- InGaZnO4 in the amorphous phase, O atom (neighbours Ga at 2.04 Å (which has 5 O), In at 2.08 Å (5 O), In at 2.09 Å (5 O), Zn at 2.26 Å (5 O); 2.48 Å from the defect) at interstitial H (charge -1; as H on metal; nearest metals Zn at 1.6 Å, Ga at 1.8 Å, Ga at 2.7 Å, In at 3.1 Å and Ga at 3.3 Å): HSE06 on r²SCAN geometries (remark: such values missed their lab check; a learned potential made the glass; usually not the lowest form at this charge) ¹⁷O quadrupole coupling constant (C_Q) 3.95 MHz, asymmetry parameter η of the electric field gradient tensor 0.03